r2SCAN+rVV10 gives Li$_2$SrBr$_4$ (C2/m) an energy separation between the two highest valence bands of 0.17 eV. r2SCAN+rVV10 gives C$_{18}$H$_{13}$BF$_2$N$_2$O$_3$ (P$\bar{1}$) an energy separation between the two highest valence bands of 0.00 eV. r2SCAN+rVV10 gives Cs$_5$TlBr$_6$ (C2/m) an energy separation between the two highest valence bands of 0.49 eV. r2SCAN meta-GGA predicts that ZrTaN$_3$ (Pnma) has an energy separation between the two highest valence bands of 0.59 eV. r2SCAN+rVV10 gives Rb8I3BrCl4 (R-3m) an energy separation between the two highest valence bands of 0.00 eV. r2SCAN meta-GGA gives sodium orthoantimonate (P2/c) an energy separation between the two highest valence bands of 0.00 eV. r2SCAN meta-GGA gives α-gallium oxide (R$\bar{3}$c) an energy separation between the two highest valence bands of 0.06 eV. r2SCAN meta-GGA predicts that TlBi2O4Cl (P4/mmm) has an energy separation between the two highest valence bands of 0.29 eV. r2SCAN+rVV10 gives Sr$_5$Bi$_2$Te$_2$S$_6$ (P$\bar{3}$m1) an energy separation between the two highest valence bands of 0.44 eV. r2SCAN meta-GGA gives NaTlBe$_2$F$_6$ (C2/c) an energy separation between the two highest valence bands of 0.00 eV. r2SCAN+U predicts that La$_2$MgNiO$_6$ (R$\bar{3}$) has an energy separation between the two highest valence bands of 0.07 eV. r2SCAN meta-GGA predicts that Tb(HCO2)3 (R3m) has an energy separation between the two highest valence bands of 0.00 eV. r2SCAN+rVV10 predicts that C16H13BN2 (P21) has an energy separation between the two highest valence bands of 0.00 eV. r2SCAN+rVV10 predicts that ordered Hg$_{0.5}$Zn$_{0.5}$Se (Cm) has an energy separation between the two highest valence bands of 0.02 eV. r2SCAN+rVV10 gives C$_{24}$H$_{22}$Cl$_6$N$_6$O$_4$Zn (C2) an energy separation between the two highest valence bands of 0.02 eV. r2SCAN+rVV10 predicts that BaGeP$_2$ (C2/c) has an energy separation between the two highest valence bands of 0.00 eV. r2SCAN+U predicts that MgNiF$_6$ (R$\bar{3}$) has an energy separation between the two highest valence bands of 0.01 eV. r2SCAN+rVV10 predicts that Cs2PdH2 (Pnnm) has an energy separation between the two highest valence bands of 0.02 eV. r2SCAN+rVV10 gives Mg$_3$SnBr$_8$ (R$\bar{3}$m) an energy separation between the two highest valence bands of 1.54 eV. r2SCAN+rVV10 gives PtAt$_2$Br$_2$ (Cmmm) an energy separation between the two highest valence bands of 0.01 eV. r2SCAN meta-GGA predicts that K3Co(CN)6 (P21/c) has an energy separation between the two highest valence bands of 0.00 eV. r2SCAN+rVV10 predicts that Mg(HSeO$_3$)$_2$·4H$_2$O (C2/c) has an energy separation between the two highest valence bands of 0.00 eV. r2SCAN meta-GGA gives SrMg$_3$(CO$_3$)$_4$ (R32) an energy separation between the two highest valence bands of 0.41 eV. r2SCAN+rVV10 predicts that KAuSe5 (Ibam) has an energy separation between the two highest valence bands of 0.00 eV. r2SCAN meta-GGA predicts that Li$_2$U$_3$V$_2$O$_{15}$ (I4$_1$/amd) has an energy separation between the two highest valence bands of 0.00 eV. r2SCAN meta-GGA predicts that sodium hexanitroiridate(III) (R$\bar{3}$m) has an energy separation between the two highest valence bands of 0.00 eV. r2SCAN+rVV10 gives Tl$_2$Zr$_2$SnSe$_6$ (C2/m) an energy separation between the two highest valence bands of 0.25 eV. r2SCAN meta-GGA gives CsGaCr$_2$O$_8$ (C2/m) an energy separation between the two highest valence bands of 0.20 eV. r2SCAN+rVV10 predicts that Zn4(C2O4)(PO4)2·2H2O (P21/c) has an energy separation between the two highest valence bands of 0.00 eV. r2SCAN+rVV10 predicts that P$_4$O$_3$S$_6$ (P2$_1$/m) has an energy separation between the two highest valence bands of 0.00 eV. r2SCAN meta-GGA gives CaRhF$_5$ (C2/c) an energy separation between the two highest valence bands of 0.04 eV. r2SCAN+rVV10 gives C8H13Cl2N5O4Zn (P-1) an energy separation between the two highest valence bands of 0.03 eV.